{"compound": "amorphous In-Ga-Zn oxide (In:Ga:Zn = 1:1:4)", "system": "O atom (bonded to 2 Ga and 1 Zn; 3.56 Å from the defect) at interstitial H (charge -1; as a hydroxyl; nearest metals Ga at 2.5 Å, Zn at 2.6 Å, Zn at 2.6 Å, In at 2.6 Å and Zn at 2.7 Å)", "method": "LAK on r2SCAN geometries", "remark": "such values missed their lab check; a learned potential made the glass; it may ionize in a larger cell; metals trap two of the electrons, and in HSE06 such forms are almost never as stable as charge +1", "C_Q(¹⁷O) [MHz]": 5.01}
{"compound": "non-crystalline In-Ga oxide of metal composition In:Ga = 3:1", "system": "O atom (bonded to 3 In; 3.14 Å from the defect) at an O vacancy holding two H (charge +2; as one H on metal and a hydroxyl; the missing O was bonded to 1 In and 2 Ga; nearest metals Ga at 1.7 Å, Ga at 2.2 Å, In at 2.4 Å, In at 3.2 Å and Ga at 3.4 Å)", "method": "LAK on r2SCAN geometries", "remark": "such values missed their lab check; a learned potential made the glass; includes a lasting rearrangement of the glass", "C_Q(¹⁷O) [MHz]": 5.60}
{"compound": "melt-quenched amorphous InGaZnO₄ (quench rate 270 K/ps)", "system": "O atom (of a hydroxyl; neighbours Zn at 2.01 Å (which has 4 O), Zn at 2.06 Å (4 O), In at 2.34 Å (6 O); H at 0.968 Å; 0.97 Å from the defect) at interstitial H (charge -1; as a hydroxyl; nearest metals Zn at 2.6 Å, Zn at 2.7 Å, Zn at 2.8 Å, In at 2.9 Å and In at 3.3 Å)", "method": "LAK on r2SCAN geometries", "remark": "such values missed their lab check; a learned potential made the glass; metals trap two of the electrons, and in HSE06 such forms are almost never as stable as charge +1; includes a lasting rearrangement of the glass", "C_Q(¹⁷O) [MHz]": -6.84, "ηQ": 0.44}
{"compound": "amorphous 1:3:2 indium-gallium-zinc oxide", "system": "O atom (bonded to 2 Ga and 1 Zn; 2.94 Å from the defect) at an O vacancy (charge 0; the missing O was bonded to 3 Ga; nearest metals Ga at 1.4 Å, Ga at 1.7 Å, Ga at 2.1 Å, Ga at 3.5 Å and Ga at 3.5 Å)", "method": "DFT (r2SCAN)", "remark": "such values missed their lab check; a learned potential made the glass", "C_Q(¹⁷O) [MHz]": 4.96, "ηQ": 0.36}